Simulation summary

- InGaZnO4 quenched into the amorphous state at 3 K ps⁻¹, Zn atom (bonded to 4 O and 1 H; to 4 O without the defect; 1.84 Å from the defect) at interstitial H (charge -1; as H on metal; nearest metals Ga at 1.6 Å, Zn at 1.8 Å, Zn at 2.5 Å, Ga at 2.6 Å and Zn at 2.7 Å): HSE06 on r2SCAN geometries (remark: such values missed their lab check; a learned potential made the glass; usually not the lowest form at this charge) nuclear quadrupole coupling constant C_Q of ⁶⁷Zn 15.7 MHz